DFT results

Calculations on a 2-atom Co cluster on bare α-MoO3(010) (lowest form found, unreacted with the surface) with HSE06+D3(BJ)//r2SCAN+rVV10 (remark: the same calculation in r2SCAN+rVV10 missed its lab check; an atom lies within the surface; may include a change of the surface itself; includes the cost of raising sunken adatoms to the surface) yield a binding energy per atom against isolated adatoms (positive if bound) of -0.41 eV and an energy to detach one atom as an isolated adatom of -0.81 eV. With r2SCAN+rVV10, we obtain for a 4-atom Ag cluster on β-Si3N4(10-10) with 4.5 NH2 and 4.5 NH per nm² (lowest form found, unreacted with the surface) (remark: this method missed its lab check) a binding energy per atom against isolated adatoms (positive if bound) of 1.25 eV, an energy per atom relative to the bulk metal of 1.20 eV, a binding energy per atom against free atoms (positive if bound) of 1.97 eV and an energy to split into adsorbed clusters of 2 and 2 atoms of 0.66 eV. With PBEsol on HSE06 geometries, we obtain for a pair made of sulfur at the oxygen position and tin at the hafnium position in monoclinic HfO₂ in P2₁/c (q = +1, S = 1/2, 3-fold coordinated O site with a mean Hf–O distance of 2.08 Å, approximate C1 symmetry) (remark: this charge is never the stable one) a net spin on all the Hf atoms of 0.03 electrons, a net spin on all the O atoms of 0.53 electrons, a net spin on all the S atoms of 0.44 electrons and a net spin on all the Sn atoms of 0.00 electrons. Calculations on the aqueous cleavage of the In-N bond of InF2(H2O)-NHIn(OH)2(H2O) (a cluster model of InN) by H2O2 (keeping its O-O bond) (3 further explicit waters, etchant at 1 mol/L, a path on which the metal first binds the new group) with LC-ωPBE-D3(BJ)/SMD//B3LYP-D4 (remark: this method missed its lab check; the metal has fewer neighbors than in many solids, so may react far more easily than its film; the metal may hold too few waters; ωB97M-V's barriers on metals are below measured ones; forms with a further bridge, which can be much lower, were left out) yield a Gibbs energy barrier at 25 °C (largest rise from the reactants or any minimum reached first) of 72.2 kJ/mol and a log10 of the Eyring rate per bond in s⁻¹ (25 °C, 1 mol/L of etchant) of 0.1. With B2GP-PLYP-D3(BJ)//ωB97X-D3(BJ), we obtain for the gas-phase ion-pair formation e⁻ + GaMe3(py) → GaMe3⁻ + pyridine⁺ + e⁻ (py: pyridine) (remark: not checked against measurements) a thermochemical threshold energy at 0 K of 10.16 eV. Calculations on the reaction Si-O + HCl → Si-Cl + H-O of one molecule with one Si-O bond in Al₂SiO₅ in non-crystalline form (at one 1.61 Å bond selected for low product energy, attacked Si coordinated by 4 O, leaving O by 1 Si and 1 Al, Si–O–Al angle 113°) with rev-vdW-DF2 on r2SCAN+rVV10 geometries (remark: the same calculation in r2SCAN+rVV10 missed its lab check on reaction energies; a learned potential made the glass; other bonds change too; the search is unsure in glasses with a metal; the molecule splits at another bond first) yield a reaction energy (from the free gas and the empty glass, negative if favourable) of 0.20 eV. With optB86b-vdW on r2SCAN geometries, we obtain for vacancy-assisted gallium migration in AlOs in Pm-3m (on the Al sublattice, in a pair with one Al vacancy) (remark: not checked against measurements; an upper bound; activation energies built on it missed their lab check) a migration barrier (in all three dimensions) of 3.59 eV and a top of the highest hop in which the guest moves (above the lowest guest-vacancy pair) of 3.09 eV. Calculations on the reaction Cu(acac)* → Cu(CH3C(O)CHC(CH2)O)* + H* on Al/Cu-terminated η2-CuAl(001) (axes b < c < a) (acac: acetylacetonate) with harmonic transition-state theory on optB88-vdW//rev-vdW-DF2 (remark: the same calculation in rev-vdW-DF2 missed its lab check on barriers) yield a log10 of the forward rate constant in s⁻¹ (200 °C) of 3.5, a log10 of the forward rate constant in s⁻¹ (300 °C) of 5.2, a log10 of the forward rate constant in s⁻¹ (400 °C) of 6.4 and a log10 of the backward rate constant in s⁻¹ (300 °C, per site at unit coverages) of 1.8. With DD-PBE0 on HSE06 geometries, we obtain for a pair made of a substitutional magnesium dopant and an interstitial hydrogen atom in cubic diamond (C) (charge 0, spin 1/2, about Cs symmetry, nucleus: C with 4 C at 1.50 to 1.60 Å and 1 Mg at 2.01 Å, 1.53 Å from the atom with the most spin, mean of 2 alike) an isotropic ¹³C hyperfine coupling a of -9.30 MHz, an axial ¹³C hyperfine coupling b (A∥ = a + 2b) of 1.47 MHz and a net spin on the atom (in its Voronoi cell) of 0.003 electrons. With RPBE ΔSCF on r2SCAN+rVV10 geometries, we obtain for an N atom (in C8H22N2Si; bonded to H, C and Si) of reacted SiH2(NHtBu)2 (turned into C8H23N2Si (with H from the slab, on Ru)) on (0001) surface of ruthenium with every fcc hollow occupied by one hydrogen atom (adsorbed at a surface density of 0.63 × 10¹⁴ per cm²) (remark: not checked against measurements; other products may be lower) a core-level N 1s binding-energy shift (relative to N bonded to H, C and Si in gaseous SiH2(NHtBu)2, after adding the adsorbate-free surface's work function) of -0.15 eV. Calculations on the product complex of the gas-phase ligand exchange WO2Cl2 + Ga(CH3)3 → WO2(CH3)Cl + Ga(CH3)2Cl (singlet) with PW6B95-D3(BJ)//ωB97X-D3(BJ) (remark: not checked against measurements) yield an enthalpy at 298 K relative to the separated reactants of -117.4 kJ/mol. Calculations on Sc on Y's site in cubic Y2O3 in Ia-3 (charge +1, spin 1/2, on the Y site with 6 O at a mean 2.28 Å, about C1 symmetry, nucleus: O with 4 Y at 2.23 to 2.35 Å, 2.98 Å from the atom with the most spin) with r2SCAN on HSE06 geometries yield a quadrupole coupling eQVzz/h of ¹⁷O of -1.00 MHz and a net spin on the atom (in its Voronoi cell) of 0.041 electrons. Calculations on the band of the Si-N stretch of N bonded to three Ga and Si (mixed with the symmetric Ga-N stretch of N bonded to three Ga and Si; one mode per cell) at the reacting site after the step SiMe3(NMe2) → SiMe3* + NMe2* on bare GaN(10-10) (1.0 nm² cell) with PBEsol (remark: the product may have lower forms) yield a harmonic wavenumber of 735 cm-1. Calculations on OH-terminated β-Ga₂O₃(010) (5.8 terminal and 5.8 bridging groups per nm²) with 2.9 HF adsorbed per nm² (lateral cell area of 1.37 nm²) with r2SCAN+rVV10 (remark: the starting surface has a lower form) yield a mean Bader charge (added F bonded to 1 Ga) of -0.79 e and a mean F-Ga bond length (added F bonded to 1 Ga) of 1.874 Å. Calculations on an O atom (bonded to 1 In and 2 Ga; 2.92 Å from the defect) at an O vacancy (charge 0; the missing O was bonded to 2 In and 2 Ga; nearest metals Ga at 1.6 Å, Ga at 1.7 Å, In at 2.6 Å, In at 2.8 Å and Ga at 3.4 Å) in indium gallium oxide (amorphous, 2 In per 1 Ga) with r2SCAN (remark: not checked against measurements; a learned potential made the glass; includes a lasting rearrangement of the glass; with the core hole its sign may differ) yield an initial-state O 1s binding-energy shift (relative to its element's mean in the defect-free film) of 0.17 eV and an initial-state O 1s binding-energy shift (relative to the same atom without the defect) of -0.17 eV. With r2SCAN+rVV10, we obtain for a single Ta adatom on monolayer 1T-ZrS2 a distance to the nearest S atom (at its lowest site) of 2.33 Å, a height above the clean surface's outermost atom (at its lowest site) of 0.78 Å, a Bader charge (at its lowest site) of 1.15 e and a magnitude of its Hirshfeld spin moment (at its lowest site) of 0.39 μB. With r2SCAN with a full core hole, we obtain for an O atom (neighbours In at 2.17 Å (which has 5 O), In at 2.19 Å (5 O), In at 2.26 Å (4 O), In at 2.32 Å (5 O); 2.41 Å from the defect) at an O vacancy (charge 0; the missing O was bonded to 3 In; nearest metals In at 1.6 Å, In at 1.8 Å, In at 2.3 Å, Ga at 3.6 Å and In at 3.8 Å) in indium gallium oxide (amorphous, 3 In per 1 Ga) (broadening = 1 eV, energy calibrated to expt. ZnO peak) (remark: such values missed their lab check; a learned potential made the glass) a peak energy of the O K-edge absorption (5th of 5 peaks) of 545.6 eV. With HSE06-D3(BJ)//r2SCAN+rVV10 with a ωB97M-V cluster correction, we obtain for the reaction O-H* + POCl3 → O-POCl2* + HCl (first ligand exchange) on α-cristobalite SiO₂(101) at a hydroxyl coverage of 4.9 nm⁻² (one OH per silanol Si) (periodic cell with a 1.63 nm² cross section) (remark: not checked against measurements) an adsorption energy before reaction (negative if bound) of -0.74 eV, a reaction energy (from the separated reactants to the separated products) of -1.06 eV, a reaction energy (from the separated reactants to the adsorbed products, before desorption) of -1.42 eV and a desorption energy of the gaseous product of 0.35 eV. With harmonic transition-state theory on RPBE//rev-vdW-DF2, we obtain for the reaction Rh(EtCp)(cod)* → Rh(cyclo[C(CHCH3)CHCHCHCH])(cod)* + H* on Rh(111) precovered with 5.7 CO per nm² (1.57 nm² cell, cod: 1,5-cyclooctadiene) (remark: may be too fast, as any rise to the separated fragments isn't counted) a log10 of the forward rate constant in s⁻¹ (200 °C) of 8.1, a log10 of the forward rate constant in s⁻¹ (300 °C) of 8.9 and a log10 of the forward rate constant in s⁻¹ (400 °C) of 9.5. With LAK on r2SCAN geometries, we obtain for an O atom (bonded to 1 Ga and 2 Zn; 2.85 Å from the defect) at interstitial H (charge -1; as H on metal; nearest metals Zn at 1.5 Å, Zn at 2.0 Å, Zn at 2.7 Å, Zn at 2.8 Å and Zn at 3.0 Å) in gallium zinc oxide (amorphous, 1 Ga per 5 Zn) (remark: such values missed their lab check; a learned potential made the glass; usually not the lowest form at this charge) a quadrupole coupling C_Q of ¹⁷O of 4.91 MHz. With optB88-vdW//rev-vdW-DF2, we obtain for SiH₃SiH₂SiH₂ on Si-terminated TaSi₂(10-12) with 7.9 preadsorbed CH₃ per nm² (simulation cell of 1.53 nm² in the surface plane) (remark: the same calculation in rev-vdW-DF2 missed its lab check on clean surfaces; the surface itself rearranges; the layer rearranges into a higher form than its reference, and a lower one may exist; the layer has a lower arrangement that the search missed) a formation energy (against SiH4(g) and H2(g)) of 0.06 eV. Calculations on interstitial tin diffusion in VN in P-6m2 with PBEsol on r2SCAN geometries (remark: not checked against measurements) yield a migration barrier (within the (001) plane) of 2.14 eV and a solution energy at the highest saddle (against bulk Sn) of 17.96 eV. With r2SCAN on r2SCAN+rVV10 geometries, we obtain for a Cl atom (bonded to W; Cl-W 2.26 Å) of intact adsorbed WOCl4 on Ir(111), with a quarter layer of O in fcc hollows (2×2) (coverage 0.98 per nm²) (remark: partly dissociated, with a bond stretched by over 18%; at best metastable, as a reacted form is lower; a bond of the surface opens) a Bader charge of Cl (ground state) of -0.45 e, a Bader charge of Cl (with the core hole, counting its charge) of 0.09 e and an adsorbate's gain of Bader electrons with the core hole (which overstates the charge transfer) of 0.68. With HISS, we obtain for barium at the zirconium position in monoclinic ZrO₂ (total magnetic moment 1 μB for q = +1 and 0 μB for q = 0) (remark: the same atoms are lower as another defect; this method missed its lab check) a transition level above valence band (+1/0) of 1.21 eV and a transition level below conduction band (+1/0) of 4.93 eV.